Simulation summary

| Crystal | Symmetry | System | Method | Result | observed |
|---|---|---|---|---|---|
| S2 Sb1 | C2/m | +1% equibiaxial strain in (001) | PET-MAD-S 1.6+D3(BJ) (machine-learned potential) | softest optical mode frequency at q = 0 (negative if unstable) 48.59 cm⁻¹ | - |
| silver bismuth gallium telluride Ag2BiGaTe4 | I-4 | - | DFT-PBEsol | softest optical mode frequency at q = 0 (negative if unstable) 23.05 cm⁻¹ | - |
| scheelite SrWO4 | I41/a | uniaxial strain ∥ [110]: +1.6%, transverse dimensions constant | DFT (r2SCAN) | softest optical mode frequency at q = 0 (negative if unstable) 76.59 cm⁻¹; average high-frequency dielectric constant 3.309; n_avg (long-wavelength limit, mean over directions) 1.819 | unstrained SrWO4 (I41/a): refractive index 1.8618 (at 589 nm, in the basal plane) |
| zinc hafnium oxide ZnHfO3 | Amm2 | - | MACE-MPA-0 (machine-learned potential) | softest optical mode frequency at q = 0 (negative if unstable) 28.58 cm⁻¹ | - |
| ordered Hg0.5Zn0.5S | Pna21 | +2% equibiaxial strain in (001) | hybrid DFT (HSE06) | softest optical mode frequency at q = 0 (negative if unstable) 32.93 cm⁻¹ | - |
| InGaSbAs | Pm | - | DFT-PBEsol | softest optical mode frequency at q = 0 (negative if unstable) 30.79 cm⁻¹ | - |
| inverse Heusler Mn2RuSn | F-43m | lattice fixed to that of Mn2FeSn | DFT (r2SCAN) | softest optical mode frequency at q = 0 (negative if unstable) 170.0 cm⁻¹ | - |
| ordered SrS0.5Se0.5 | P4/mmm | - | DFT-PBEsol | softest optical mode frequency at q = 0 (negative if unstable) 74.06 cm⁻¹; average high-frequency dielectric constant 5.119; mean κ_lat (T = 300 K) 8.075 W/m·K; κL (⊥ c, 300 K) 8.269 W/m·K; κL along the c axis at 300 K 7.688 W/m·K; isotropic average of the lattice thermal conductivity tensor at 300 K in the absence of isotopic disorder 8.240 W/m·K | - |